Computed values

r2SCAN meta-GGA gives PdZr6C4 [Cmcm] a real part of the dielectric function at 633 nm of 2.4 and an imaginary permittivity ε″ at 633 nm of 13.

r2SCAN meta-GGA gives GaPt2La2 [C2/c] a real part of the dielectric function at 633 nm of -6.0 and an imaginary permittivity ε″ at 633 nm of 19.

r2SCAN meta-GGA predicts that Al5CoTa [P4/mmm] has a real part of the dielectric function at 633 nm of 0.99 and an imaginary permittivity ε″ at 633 nm of 18.

r2SCAN+rVV10 gives NbTa2S6 [C2/m] a real part of the dielectric function at 633 nm of -2.2 and an imaginary permittivity ε″ at 633 nm of 12.